Calculated properties

Crystal; System; Functional; Remark; Result
amorphous In-Zn oxide (In:Zn = 1:1); "O atom (bonded to 3 In and 1 Zn; 3.77 Å from the defect) at interstitial H (charge -1; as a hydroxyl; nearest metals Zn at 2.3 Å, In at 2.5 Å, In at 2.6 Å, In at 2.8 Å and In at 2.8 Å)"; HSE06 on r2SCAN geometries; "such values missed their lab check; a learned potential made the glass; metals trap two of the electrons, and in HSE06 such forms are almost never as stable as charge +1; includes a lasting rearrangement of the glass; the sign means little, as η is near 1"; C_Q(¹⁷O) 1.45 MHz
amorphous 1:3:6 indium-gallium-zinc oxide; O atom (bonded to 1 In, 1 Ga and 2 Zn at 1.88 to 2.25 Å), defect-free, quenched sample 2; r2SCAN with semicore states; "such values missed their lab check; a learned potential made the glass"; C_Q(¹⁷O) -2.25 MHz
amorphous 1:3:2 indium-gallium-zinc oxide; "O atom (bonded to 2 Ga; 3.97 Å from the defect) at interstitial H (charge -1; as H on metal; nearest metals Zn at 1.7 Å, Zn at 1.7 Å, Zn at 2.4 Å, Zn at 3.1 Å and In at 3.1 Å)"; HSE06 on r2SCAN geometries; "such values missed their lab check; a learned potential made the glass; usually not the lowest form at this charge"; C_Q(¹⁷O) 4.87 MHz
amorphous Ga-Zn-O with Ga:Zn = 1:2; O atom (bonded to 2 Ga and 1 Zn at 1.84 to 1.95 Å), defect-free, quenched sample 1; DFT (r2SCAN); "such values missed their lab check; a learned potential made the glass"; "C_Q(¹⁷O) 4.85 MHz; quadrupolar asymmetry 0.23"
amorphous InGaZnO4 of low density (5.24 g/cm³); "O atom (neighbours Ga at 1.87 Å (which has 3 O), In at 2.11 Å (4 O), In at 2.22 Å (4 O); 2.26 Å from the defect) at an O vacancy holding one H (charge +1; as H on metal; the missing O was bonded to 1 In, 1 Ga and 1 Zn; nearest metals Ga at 1.6 Å, Zn at 2.1 Å, In at 2.5 Å, Zn at 3.0 Å and In at 3.6 Å)"; LAK on r2SCAN geometries; "such values missed their lab check; a learned potential made the glass; the sign means little, as η is near 1"; "C_Q(¹⁷O) -3.49 MHz; quadrupolar asymmetry 0.85"
amorphous In-Ga-O with In:Ga = 1:1; "O atom (bonded to 1 In and 2 Ga; 3.80 Å from the defect) at interstitial H (charge -1; as H on metal; nearest metals Ga at 1.6 Å, Ga at 2.5 Å, Ga at 2.5 Å, In at 2.9 Å and Ga at 3.2 Å)"; HSE06 on r2SCAN geometries; "such values missed their lab check; a learned potential made the glass; usually not the lowest form at this charge"; C_Q(¹⁷O) 5.50 MHz
amorphous 1:4:1 indium-gallium-zinc oxide; "O atom (neighbours Ga at 1.85 Å (which has 4 O), Ga at 1.91 Å (5 O), Ga at 2.05 Å (5 O); 2.34 Å from the defect) at an O vacancy (charge +2; the missing O was bonded to 1 In and 2 Ga; nearest metals Ga at 2.1 Å, Ga at 2.3 Å, Ga at 2.5 Å, In at 2.9 Å and Ga at 2.9 Å)"; LAK on r2SCAN geometries; "such values missed their lab check; a learned potential made the glass"; "C_Q(¹⁷O) 5.40 MHz; quadrupolar asymmetry 0.22"
am-Ga₂O₃; "O atom (bonded to 3 Ga; 3.68 Å from the defect) at an O vacancy (charge +2; the missing O was bonded to 3 Ga; nearest metals Ga at 2.4 Å, Ga at 2.5 Å, Ga at 2.6 Å, Ga at 3.5 Å and Ga at 3.5 Å)"; DFT (r2SCAN); "such values missed their lab check; a learned potential made the glass; includes a lasting rearrangement of the glass"; "C_Q(¹⁷O) 3.73 MHz; quadrupolar asymmetry 0.17"
amorphous 2:3:1 indium-gallium-zinc oxide; "O atom (bonded to 2 In and 1 Ga; 3.86 Å from the defect) at an O vacancy (charge 0; the missing O was bonded to 2 In, 1 Ga and 1 Zn; nearest metals Ga at 1.6 Å, In at 1.7 Å, Zn at 2.1 Å, In at 2.5 Å and In at 3.5 Å)"; DFT (r2SCAN); "such values missed their lab check; a learned potential made the glass"; "C_Q(¹⁷O) 5.17 MHz; quadrupolar asymmetry 0.28"
amorphous Ga-Zn-O with Ga:Zn = 5:1; "O atom (bonded to 3 Ga; 3.94 Å from the defect) at an O vacancy (charge +2; the missing O was bonded to 4 Ga; nearest metals Ga at 1.9 Å, Ga at 2.1 Å, Ga at 2.2 Å, Ga at 2.4 Å and Ga at 3.6 Å)"; HSE06 on r2SCAN geometries; "such values missed their lab check; a learned potential made the glass"; C_Q(¹⁷O) 5.48 MHz
amorphous In-Zn-O with In:Zn = 5:1; "O atom (bonded to 4 In; 3.44 Å from the defect) at interstitial H (charge -1; as H on metal; nearest metals In at 2.0 Å, In at 2.0 Å, In at 2.7 Å, In at 3.1 Å and In at 3.2 Å)"; LAK on r2SCAN geometries; "such values missed their lab check; a learned potential made the glass; usually not the lowest form at this charge; includes a lasting rearrangement of the glass"; C_Q(¹⁷O) -2.23 MHz
amorphous In-Zn-O with In:Zn = 1:3; "O atom (bonded to 2 In and 2 Zn; 2.75 Å from the defect) at an O vacancy holding one H (charge +1; as H on metal; the missing O was bonded to 2 In and 1 Zn; nearest metals Zn at 1.8 Å, In at 2.1 Å, Zn at 2.7 Å, In at 2.7 Å and Zn at 2.9 Å)"; LAK on r2SCAN geometries; "such values missed their lab check; a learned potential made the glass; includes a lasting rearrangement of the glass; the sign means little, as η is near 1"; C_Q(¹⁷O) 1.22 MHz
amorphous 10:1:1 indium-gallium-zinc oxide; "O atom (bonded to 3 In; 3.72 Å from the defect) at interstitial H (charge -1; as H on metal; nearest metals In at 1.8 Å, In at 1.8 Å, In at 3.2 Å, In at 3.3 Å and In at 3.5 Å)"; HSE06 on r2SCAN geometries; "such values missed their lab check; a learned potential made the glass; usually not the lowest form at this charge; includes a lasting rearrangement of the glass"; C_Q(¹⁷O) 5.68 MHz
amorphous 5:1:3 indium-gallium-zinc oxide; "O atom (bonded to 3 In; 3.66 Å from the defect) at an O vacancy holding one H (charge -1; as H on metal; the missing O was bonded to 3 In and 1 Zn; nearest metals In at 1.9 Å, Zn at 2.3 Å, In at 2.3 Å, In at 2.5 Å and In at 3.7 Å)"; DFT (r2SCAN); "such values missed their lab check; a learned potential made the glass; it may ionize in a larger cell; metals trap two of the electrons, and in HSE06 such forms are almost never as stable as charge +1"; "C_Q(¹⁷O) 6.02 MHz; quadrupolar asymmetry 0.40"
amorphous 1:1:2 indium-gallium-zinc oxide; "O atom (bonded to 1 Ga and 3 Zn; 3.34 Å from the defect) at interstitial H (charge +1; as a hydroxyl; nearest metals Zn at 2.2 Å, Zn at 2.4 Å, Zn at 2.5 Å, Ga at 2.5 Å and In at 2.7 Å)"; DFT (r2SCAN); "such values missed their lab check; a learned potential made the glass"; "C_Q(¹⁷O) -0.82 MHz; quadrupolar asymmetry 0.66"
amorphous Ga-Zn oxide (Ga:Zn = 1:1); "O atom (bonded to 1 Ga and 3 Zn; 3.04 Å from the defect) at interstitial H (charge -1; as H on metal; nearest metals Zn at 1.7 Å, Zn at 1.9 Å, Zn at 2.3 Å, Zn at 2.8 Å and Zn at 3.0 Å)"; HSE06 on r2SCAN geometries; "such values missed their lab check; a learned potential made the glass; usually not the lowest form at this charge; includes a lasting rearrangement of the glass"; C_Q(¹⁷O) -2.93 MHz
amorphous In2O3; "O atom (bonded to 4 In; 3.44 Å from the defect) at an O vacancy (charge +2; the missing O was bonded to 3 In; nearest metals In at 2.2 Å, In at 2.6 Å, In at 2.7 Å, In at 3.4 Å and In at 3.7 Å)"; DFT (r2SCAN); "such values missed their lab check; a learned potential made the glass; includes a lasting rearrangement of the glass"; "C_Q(¹⁷O) -2.85 MHz; quadrupolar asymmetry 0.27"
amorphous In-Ga-Zn oxide (In:Ga:Zn = 3:1:1); "O atom (bonded to 3 In and 1 Zn; 3.82 Å from the defect) at an O vacancy (charge +2; the missing O was bonded to 3 In; nearest metals In at 2.2 Å, In at 2.2 Å, In at 2.7 Å, In at 3.4 Å and In at 3.6 Å)"; DFT (r2SCAN); "such values missed their lab check; a learned potential made the glass; includes a lasting rearrangement of the glass"; "C_Q(¹⁷O) 1.59 MHz; quadrupolar asymmetry 0.54"
amorphous 2:1:1 indium-gallium-zinc oxide; "O atom (bonded to 2 In and 1 Zn; to 3 In and 1 Zn without the defect; 3.43 Å from the defect) at interstitial H (charge -1; as a hydroxyl; nearest metals Ga at 2.4 Å, In at 2.5 Å, In at 2.6 Å, Zn at 2.7 Å and In at 3.0 Å)"; HSE06 on r2SCAN geometries; "such values missed their lab check; a learned potential made the glass; it may ionize in a larger cell; metals trap two of the electrons, and in HSE06 such forms are almost never as stable as charge +1"; C_Q(¹⁷O) -3.35 MHz
amorphous In-Zn-O with In:Zn = 1:5; O atom (bonded to 4 Zn at 1.94 to 2.14 Å), defect-free, quenched sample 1; r2SCAN with semicore states; "such values missed their lab check; a learned potential made the glass"; C_Q(¹⁷O) -2.06 MHz
amorphous 5:1:6 indium-gallium-zinc oxide; O atom (bonded to 1 In and 3 Zn at 1.93 to 2.10 Å), defect-free, quenched sample 1; HSE06 on r2SCAN geometries; "such values missed their lab check; a learned potential made the glass"; C_Q(¹⁷O) 2.48 MHz
amorphous In-Ga oxide (In:Ga = 1:2); O atom (bonded to 1 In and 2 Ga at 1.85 to 2.17 Å), defect-free, quenched sample 2; HSE06 on r2SCAN geometries; "such values missed their lab check; a learned potential made the glass"; C_Q(¹⁷O) 5.23 MHz
amorphous In-Ga-O with In:Ga = 3:1; "O atom (bonded to 1 In and 2 Ga; 2.87 Å from the defect) at interstitial H (charge -1; as H on metal; nearest metals In at 1.8 Å, In at 2.0 Å, Ga at 2.4 Å, In at 2.9 Å and In at 3.5 Å)"; HSE06 on r2SCAN geometries; "such values missed their lab check; a learned potential made the glass; usually not the lowest form at this charge; includes a lasting rearrangement of the glass"; C_Q(¹⁷O) 4.51 MHz
amorphous 3:1:2 indium-gallium-zinc oxide; O atom (bonded to 2 Ga and 1 Zn at 1.82 to 2.00 Å), defect-free, quenched sample 2; r2SCAN with semicore states; "such values missed their lab check; a learned potential made the glass"; C_Q(¹⁷O) 5.51 MHz
amorphous 1:2:1 indium-gallium-zinc oxide; "O atom (bonded to 1 In and 2 Ga; 2.49 Å from the defect) at interstitial H (charge -1; as a hydroxyl; nearest metals Zn at 2.3 Å, Ga at 2.4 Å, Zn at 2.9 Å, In at 2.9 Å and Ga at 3.0 Å)"; LAK on r2SCAN geometries; "such values missed their lab check; a learned potential made the glass; metals trap two of the electrons, and in HSE06 such forms are almost never as stable as charge +1; includes a lasting rearrangement of the glass"; C_Q(¹⁷O) 2.93 MHz
amorphous In-Zn-O with In:Zn = 2:1; "O atom (bonded to 3 In and 1 Zn; 2.47 Å from the defect) at interstitial H (charge -1; as H on metal; nearest metals Zn at 1.7 Å, In at 2.0 Å, Zn at 2.7 Å, In at 2.8 Å and In at 3.2 Å)"; LAK on r2SCAN geometries; "such values missed their lab check; a learned potential made the glass; usually not the lowest form at this charge"; C_Q(¹⁷O) 2.74 MHz
amorphous In-Ga-O with In:Ga = 1:5; O atom (bonded to 3 Ga at 1.84 to 1.93 Å), defect-free, quenched sample 2; LAK on r2SCAN geometries; "such values missed their lab check; a learned potential made the glass"; C_Q(¹⁷O) 5.64 MHz
amorphous In-Zn-O with In:Zn = 1:2; "O atom (bonded to 4 Zn; to 3 Zn without the defect; 3.60 Å from the defect) at interstitial H (charge +1; as a hydroxyl; nearest metals Zn at 2.5 Å, Zn at 2.5 Å, In at 2.7 Å, In at 2.9 Å and Zn at 3.1 Å)"; HSE06 on r2SCAN geometries; "such values missed their lab check; a learned potential made the glass; includes a lasting rearrangement of the glass"; C_Q(¹⁷O) -2.59 MHz
amorphous 1:1:4 indium-gallium-zinc oxide; O atom (bonded to 1 Ga and 3 Zn at 1.78 to 2.38 Å), defect-free, quenched sample 3; LAK on r2SCAN geometries; "such values missed their lab check; a learned potential made the glass"; C_Q(¹⁷O) -4.31 MHz
amorphous 4:2:3 indium-gallium-zinc oxide; "O atom (bonded to 2 In and 1 Ga; 3.10 Å from the defect) at an O vacancy holding two H (charge +2; as one H on metal and a hydroxyl; the missing O was bonded to 1 In, 1 Ga and 2 Zn; nearest metals Ga at 1.8 Å, Zn at 2.1 Å, In at 2.5 Å, Zn at 2.9 Å and Zn at 3.5 Å)"; HSE06 on r2SCAN geometries; "such values missed their lab check; a learned potential made the glass"; C_Q(¹⁷O) 4.16 MHz
amorphous 2:1:2 indium-gallium-zinc oxide; "O atom (bonded to 3 In; 2.91 Å from the defect) at an O vacancy holding two H (charge +2; as one H on metal and a hydroxyl; the missing O was bonded to 3 In and 1 Ga; nearest metals Ga at 1.8 Å, In at 2.3 Å, In at 2.5 Å, In at 2.5 Å and Ga at 3.6 Å)"; DFT (r2SCAN); "such values missed their lab check; a learned potential made the glass"; "C_Q(¹⁷O) 5.01 MHz; quadrupolar asymmetry 0.35"